a free-standing (110) film of 8 cation layers cut from monoclinic (P21/c) HfO2, with 3 × (O replaced by NH) on each face per 38 Å² cell; r2SCAN+rVV10 (remark: not checked against measurements); surface stress along the 5.25 Å cell edge (tensile positive): -3.04 N/m; τ⊥ (surface stress normal to the 5.25 Å cell edge, tension positive): 2.08 N/m; magnitude of the surface stress fxy (x along the 5.25 Å cell edge): 0.29 N/m